DFT results

## Sc3CoCu2 (P4/mmm), on the lattice of Sc3CoAu2
DFT-PBEsol results
magnetic moment: 0.08 μB per atom

## cubic intermetallic UAl3 (Pm-3m), +0.75% [001] uniaxial strain
DFT-PBEsol results
remark: not the ground state
magnetic moment: 0.56 μB per atom